First-principles data

LaSc₄Ag₅ in No. 123 | r²SCAN | interband ε2 (0.5 eV): 92 | interband ε2 (0.75 eV): 37 | interband ε2 (1 eV): 17 | interband ε2 (1.25 eV): 10 | interband ε2 (1.5 eV): 10 | interband ε2 (2 eV): 7.4
KOs₂O₆ in No. 227 | r²SCAN | interband ε2 (0.5 eV): 38 | interband ε2 (0.75 eV): 24 | interband ε2 (1 eV): 22 | interband ε2 (1.25 eV): 18 | interband ε2 (1.5 eV): 15 | interband ε2 (2 eV): 3.5